* Mg16O15 (space group Pmmm, No. 47): r2SCAN meta-GGA bulk modulus B 79 GPa